HSE06+D3(BJ) gives C8H12O4 [P-1] a calculated electronic band gap of 5.09 eV. MS-B86bl predicts that CoNiV4Se8 [P-1] (at 15 GPa) has a calculated electronic band gap of 0.00 eV. HSE06@PBE gives KO [#194] a calculated electronic band gap of 4.26 eV. WC gives HfNiAgAl [F-43m] (on the lattice of TiNiAgAl) a calculated electronic band gap of 0.00 eV.